Simulation summary

Calculations on Th₃PN₃ (R3̄, No. 148) with DFT-r2SCAN yield an electron effective mass m_n* (density of states) of 0.46 mₑ, an effective density of states for electrons at T = 300 K of 7.9e+18 per cm³, a splitting between the lowest and second-lowest conduction bands of 0.66 eV, an effective mass of holes of 1.3 mₑ, a m*_DOS,h of 4.8 mₑ and an effective DOS N_v (T = 300 K) of 2.6e+20 per cm³.

With DFT-r2SCAN, we obtain for Ba2Mg2GeSi (P-6m2) an electron effective mass m_n* (density of states) of 0.84 mₑ, an effective density of states for electrons at T = 300 K of 1.9e+19 per cm³, a splitting between the lowest and second-lowest conduction bands of 0.05 eV, an effective mass of holes of 0.30 mₑ, a m*_DOS,h of 0.49 mₑ and an effective DOS N_v (T = 300 K) of 8.7e+18 per cm³.

Calculations on C₂H₆O₂N₄ (P2₁/c, No. 14) with r2SCAN+rVV10 yield an electron effective mass m_n* (density of states) of 3.2 mₑ, an effective density of states for electrons at T = 300 K of 1.4e+20 per cm³, a splitting between the lowest and second-lowest conduction bands of 0.00 eV, an effective mass of holes of 6.5 mₑ, a m*_DOS,h of 13 mₑ and an effective DOS N_v (T = 300 K) of 1.2e+21 per cm³.

With r2SCAN+rVV10, we obtain for Tl₃ErBi₂Se₆ (C2/m, No. 12) an electron effective mass m_n* (density of states) of 0.35 mₑ, an effective density of states for electrons at T = 300 K of 5.2e+18 per cm³, a splitting between the lowest and second-lowest conduction bands of 0.79 eV, an effective mass of holes of 0.77 mₑ, a m*_DOS,h of 0.99 mₑ and an effective DOS N_v (T = 300 K) of 2.5e+19 per cm³.

Calculations on Ag₂SiSe₃ (Cmc2₁, No. 36) with r2SCAN+rVV10 yield an electron effective mass m_n* (density of states) of 0.16 mₑ, an effective density of states for electrons at T = 300 K of 1.6e+18 per cm³, a splitting between the lowest and second-lowest conduction bands of 1.02 eV, an effective mass of holes of 0.83 mₑ, a m*_DOS,h of 1.4 mₑ and an effective DOS N_v (T = 300 K) of 4.2e+19 per cm³.

Calculations on BaAsO₂Cl (Cmcm, No. 63) with DFT-r2SCAN yield an electron effective mass m_n* (density of states) of 3.1 mₑ, an effective density of states for electrons at T = 300 K of 1.3e+20 per cm³, a splitting between the lowest and second-lowest conduction bands of 0.27 eV, an effective mass of holes of 3.8 mₑ, a m*_DOS,h of 6.4 mₑ and an effective DOS N_v (T = 300 K) of 4e+20 per cm³.

Calculations on AcAlSeO₆ (P312, No. 149) with DFT-r2SCAN yield an electron effective mass m_n* (density of states) of 0.60 mₑ, an effective density of states for electrons at T = 300 K of 1.2e+19 per cm³, a splitting between the lowest and second-lowest conduction bands of 3.62 eV, an effective mass of holes of 3.0 mₑ, a m*_DOS,h of 10 mₑ and an effective DOS N_v (T = 300 K) of 8.5e+20 per cm³.

Calculations on C₁₃H₈Br₂O (Ccc2, No. 37) with r2SCAN+rVV10 yield an electron effective mass m_n* (density of states) of 5.3 mₑ, an effective density of states for electrons at T = 300 K of 3.1e+20 per cm³, a splitting between the lowest and second-lowest conduction bands of 0.03 eV, an effective mass of holes of 12 mₑ, a m*_DOS,h of 8.4 mₑ and an effective DOS N_v (T = 300 K) of 6.1e+20 per cm³.

With DFT-r2SCAN, we obtain for Cs₄LiNp₃O₁₂ (Immm, No. 71) an electron effective mass m_n* (density of states) of 16 mₑ, an effective density of states for electrons at T = 300 K of 1.7e+21 per cm³, an energy of the next same-spin conduction band above the lowest conduction band of 0.53 eV, a ΔE from CBM to opposite-spin CBM of 0.01 eV, a m*_DOS,h of 14 mₑ and an effective DOS N_v (T = 300 K) of 1.3e+21 per cm³.

With r2SCAN+U, we obtain for Ce₂HCl₃ (C2/m, No. 12) an electron effective mass m_n* (density of states) of 4.6 mₑ, an effective density of states for electrons at T = 300 K of 2.4e+20 per cm³, an energy of the next same-spin conduction band above the lowest conduction band of 0.00 eV, an effective mass of holes of 4.4 mₑ, a m*_DOS,h of 3.7 mₑ and an effective DOS N_v (T = 300 K) of 1.8e+20 per cm³.

With DFT-r2SCAN, we obtain for Li₁₂PuN₆ (R3̄, No. 148) an electron effective mass m_n* (density of states) of 13 mₑ, an effective density of states for electrons at T = 300 K of 1.2e+21 per cm³, an energy of the next same-spin conduction band above the lowest conduction band of 0.00 eV, an effective mass of holes of 36 mₑ, a m*_DOS,h of 15 mₑ and an effective DOS N_v (T = 300 K) of 1.5e+21 per cm³.

Calculations on BaGeO₂(OH)₂ (Cc, No. 9) with DFT-r2SCAN yield an electron effective mass m_n* (density of states) of 0.44 mₑ, an effective density of states for electrons at T = 300 K of 7.4e+18 per cm³, a splitting between the lowest and second-lowest conduction bands of 1.59 eV, an effective mass of holes of 9.7 mₑ, a m*_DOS,h of 13 mₑ and an effective DOS N_v (T = 300 K) of 1.2e+21 per cm³.